Simulation summary

Q: What does GGA-PBEsol give for CdB₂GeO₆ (space group R3̄)?
A: The elastic constant C33 is 175.5 GPa, the elastic constant C44 is 47.40 GPa, the polycrystalline Poisson's ratio ν (Hill average) is 0.306, the polycrystalline longitudinal elastic wave velocity vl is 6.987 km s⁻¹, the transverse elastic wave velocity in the polycrystal is 3.693 km s⁻¹ and the θD^el is 576.4 K.

Task: estimate the HISS result for RbLiTeBr₆ (space group P312).
Answer: elastic constant C33 12.52 GPa, elastic constant C44 4.93 GPa, polycrystalline Poisson's ratio ν (Hill average) 0.305, polycrystalline longitudinal elastic wave velocity vl 2.227 km s⁻¹, transverse elastic wave velocity in the polycrystal 1.179 km s⁻¹ and θD^el 118.0 K

Q: What does GGA-PBEsol give for CaYZn₂Ge₂ (space group P3̄m1)?
A: The elastic constant C33 is 72.63 GPa, the elastic constant C44 is 41.32 GPa, the polycrystalline Poisson's ratio ν (Hill average) is 0.223, the polycrystalline longitudinal elastic wave velocity vl is 4.835 km s⁻¹, the transverse elastic wave velocity in the polycrystal is 2.886 km s⁻¹ and the θD^el is 348.0 K.

Q: What does GGA-PBEsol give for MoSi₂C₃ (space group P3m1)?
A: The elastic constant C33 is 474.4 GPa, the elastic constant C44 is 96.07 GPa, the Drude plasma energy ħω_p averaged over directions is 2.527 eV, the in-plane Drude plasma frequency is 2.942 eV, the Drude plasma energy ħω_p along the c axis is 1.360 eV and the product of resistivity and electron mean free path, averaged over directions is 27.98 10⁻¹⁶ Ω m².

Task: estimate the GGA-PBEsol result for CaAg₂SnSe₄ (space group I4̄).
Answer: elastic constant C33 63.14 GPa, elastic constant C44 7.04 GPa, polycrystalline Poisson's ratio ν (Hill average) 0.426, polycrystalline longitudinal elastic wave velocity vl 3.361 km s⁻¹, transverse elastic wave velocity in the polycrystal 1.207 km s⁻¹ and θD^el 133.4 K

Q: What does rVV10 give for Pt3STe5 (space group R3)?
A: The elastic constant C33 is 44.92 GPa, the elastic constant C44 is 23.81 GPa, the highest Γ-point phonon frequency of the simulation cell is 225.8 1/cm and the polycrystalline Poisson's ratio ν (Hill average) is 0.274.

Q: What does GGA-PBEsol give for Sc2GaAl3 (space group R-3m)?
A: The elastic constant C33 is 188.6 GPa, the elastic constant C44 is 73.78 GPa, the polycrystalline Poisson's ratio ν (Hill average) is 0.188, the polycrystalline longitudinal elastic wave velocity vl is 7.069 km s⁻¹, the transverse elastic wave velocity in the polycrystal is 4.380 km s⁻¹ and the θD^el is 554.3 K.

Q: What does HSE give for Zr₄Ge₂CN (space group P3̄m1)?
A: The elastic constant C33 is 295.1 GPa, the elastic constant C44 is 122.5 GPa, the polycrystalline Poisson's ratio ν (Hill average) is 0.249, the polycrystalline longitudinal elastic wave velocity vl is 6.555 km s⁻¹, the transverse elastic wave velocity in the polycrystal is 3.789 km s⁻¹ and the θD^el is 497.2 K.